Ga5La3O14Pt (P321) by DFT-r2SCAN -> bulk modulus 143 GPa
PbCdNiO4 (Imma) by r2SCAN+U -> largest spin moment within a sphere 1.70 μB, best other order less best altermagnet -7.6 meV per magnetic atom
Br6Cl4MoNb (P1) by r2SCAN+U+rVV10 -> volume 28 Å³ per atom
NaNiNpS3 (Cmcm) by DFT-r2SCAN -> mean Bader charge (Na) 0.89 e, mean Bader charge (Ni) 0.48 e, mean Bader charge (Np) 1.92 e, mean Bader charge (S) -1.09 e
LiAcOS (P4/nmm) by r2SCAN shifted to the HSE06 gap -> refractive index at long wavelengths 2.12, electronic permittivity 4.49, refractive index at 589 nm 2.18, birefringence at long wavelengths 0.027, birefringence at 589 nm 0.030, Abbe number 26
Nb2O11Sr6 (P1) by DFT-r2SCAN -> elastic constant (C44) 49.1 GPa, elastic constant (C55) 47.4 GPa, elastic constant (C66) 46.1 GPa, elastic constant (C14) -0.9 GPa, elastic constant (C15) 3.6 GPa, elastic constant (C16) 4.4 GPa
BiRu2Y5 (I4/mcm) by DFT-r2SCAN -> nearest neighbours (Y–Ru) 2.87 Å, nearest neighbours (Y–Bi) 3.35 Å
La2NiPt3As4 (P-4m2) by DFT-r2SCAN -> electrons per atom (filled shells, La 5d) 2.2, band centre from the Fermi level (filled shells, La 5d) -3.06 eV, electrons per atom (filled shells, La 4f) 0.2, band centre from the Fermi level (filled shells, La 4f) -2.00 eV, electrons per atom (filled shells, Ni 3d) 8.9, band centre from the Fermi level (filled shells, Ni 3d) -1.52 eV
Al3Ga2Hf2 (C2/m) by DFT-r2SCAN -> interband ε2 (3 eV) 22, interband ε2 (5 eV) 12
C11H16ClN3O6S2 (P-1) by r2SCAN+rVV10 shifted to the HSE06 gap -> refractive index at long wavelengths 1.72, electronic permittivity 2.95, refractive index at 589 nm 1.76, birefringence at long wavelengths 0.246, birefringence at 589 nm 0.294, Abbe number 24
BaSr2Pt2 (P4/mbm) by DFT-r2SCAN -> plasma frequency 2.01 eV, rms Fermi velocity 4.95 ×10⁵ m/s, resistivity times mean free path 61.1 ×10⁻¹⁶ Ω m², lowest plasma frequency 1.82 eV, highest plasma frequency 2.36 eV, resistivity times mean free path along best axis 48.1 ×10⁻¹⁶ Ω m²
CrMnV2 (P4/mmm) by DFT-r2SCAN -> density 6.82 g/cm³